formula & symmetry & system & functional & remark & calculated band gap [eV] & lab value \\
\hline
AgBSi$_{4}$N$_{4}$ & #215 & - & HSE06 hybrid DFT & - & 1.64 & - \\
Pd2Pt6In & Imm2 & +2.25% biaxial strain in the (100) plane, other dimensions held & HSE06 hybrid DFT & - & 0.00 & - \\
Zr$_{4}$MoGa$_{3}$ & #140 & at 16 GPa & HSE06 hybrid DFT & - & 0.00 & - \\
Nb$_{9}$AsO$_{25}$ & #85 & -1.5% uniaxial strain along [110] & HSEsol & - & 3.71 & - \\
Mg$_{2}$Cd$_{2}$ZnS$_{5}$ & #160 & - & HSE06 hybrid DFT & - & 1.98 & - \\
Ag2HgPbS2Te2 & C2 & -1% uniaxial strain along [010] & HSE06 hybrid DFT & doubtful & 0.24 & - \\
Cu$_{2}$ZnGaTe$_{4}$ & #82 & -1% uniaxial strain along [100] & HSEsol & - & 0.00 & - \\
C2H8N2 & P21/c & at 1 GPa & HSE06+D3 & - & 5.92 & - \\
NaSbSe$_{2}$ & #15 & on the lattice of NaSbS2 & GGA-PBEsol & - & 0.00 & unstrained NaSbSe2 (Fm-3m): band gap 1.3 eV (298 K, approximate) \\
MgCeNi2P2 & P-3m1 & - & HSE06 hybrid DFT & - & 0.00 & - \\
Al$_{2}$GaPAs$_{2}$ & #44 & - & HSE06+D3(BJ) & - & 2.13 & - \\
HfFe$_{2}$O & #65 & spins up-up-down & HSE06 hybrid DFT & - & 0.00 & - \\
CF$_{4}$ & #36 & - & r2SCANh & - & 11.42 & - \\
C$_{8}$H$_{26}$Al$_{2}$N$_{4}$ & #2 & - & evGW@r2SCAN & - & 6.87 & - \\
O2BrF & Cc & at 2 GPa & HSE06+D3 & - & 4.26 & - \\
Ti7C2N5 & C2/m & at 8 GPa & DFT-LDA & - & 0.00 & - \\
Zr$_{2}$Pd$_{2}$InP & #122 & - & DD-r2SCANH & - & 0.74 & - \\
PbHg$_{4}$S$_{5}$ & #139 & - & LDA (VWN) & - & 0.00 & - \\
V$_{3}$Cr$_{3}$Sb$_{2}$ & #155 & at 5 GPa & HSE06 hybrid DFT & - & 0.00 & - \\
D019 MoCo$_{3}$ & - & +1% biaxial strain in the (0001) plane, other dimensions held & DFT-LDA & - & 0.00 & - \\
Zr$_{3}$Pt$_{3}$Al$_{2}$Ga & #38 & - & DFT-LDA & - & 0.00 & - \\
Ti6Y2N & P-3m1 & at 3 GPa & GGA-PBEsol & - & 0.00 & - \\
Ni$_{5}$Cu$_{3}$In$_{4}$ & #156 & at 4 GPa & r2SCAN meta-GGA & - & 0.00 & - \\
TiMoCo$_{4}$Ag$_{2}$ & #115 & - & HISS & - & 0.00 & - \\
Hf$_{4}$SnS$_{6}$Se$_{4}$ & #156 & at 0.5 GPa & r2SCAN+rVV10 & - & 0.85 & - \\
Nb$_{2}$FeIr & #123 & - & r2SCAN meta-GGA & - & 0.00 & - \\
Cd$_{5}$ZnSe$_{3}$Te$_{3}$ & #156 & - & HSE06 hybrid DFT & - & 1.13 & - \\
LuAlH$_{6}$ & #166 & at 8 GPa & DD-r2SCANH & - & 3.47 & - \\
Fe$_{3}$Si$_{4}$ & #12 & no spin & GGA-PBEsol & - & 0.00 & - \\
Zr$_{2}$P$_{2}$Te & #71 & - & r2SCAN meta-GGA & - & 0.00 & - \\
Ba$_{2}$OSe & #129 & - & HSE06 hybrid DFT & - & 3.10 & - \\
In$_{3}$Se$_{2}$S & #156 & - & HSE06+D3 & - & 1.40 & - \\